Simulation summary

SnLuO in P4/nmm; MACE-MPA-0 (machine-learned potential); C44 13.59 GPa; Poisson's ratio (Voigt–Reuss–Hill average) 0.339; polycrystalline longitudinal sound velocity 3.514 km/s; speed of sound (shear waves, polycrystal) 1.734 km/s; Debye temperature ΘD from the average sound velocity 216.5 K
BaSr₂AsPO₈ in R3m; MACE-MPA-0 (machine-learned potential); C44 33.03 GPa; Poisson's ratio (Voigt–Reuss–Hill average) 0.312; polycrystalline longitudinal sound velocity 5.148 km/s; speed of sound (shear waves, polycrystal) 2.693 km/s; Debye temperature ΘD from the average sound velocity 368.5 K
Hg₇Se₆Te in R3m; SevenNet-l3i5 (machine-learned potential); C44 10.33 GPa; Poisson's ratio (Voigt–Reuss–Hill average) 0.366; polycrystalline longitudinal sound velocity 2.771 km/s; speed of sound (shear waves, polycrystal) 1.275 km/s; Debye temperature ΘD from the average sound velocity 135.1 K
GaNiPtCu in P4/nmm; MACE-MPA-0 (machine-learned potential); C44 85.11 GPa; Poisson's ratio (Voigt–Reuss–Hill average) 0.357; polycrystalline longitudinal sound velocity 4.462 km/s; speed of sound (shear waves, polycrystal) 2.104 km/s; Debye temperature ΘD from the average sound velocity 298.8 K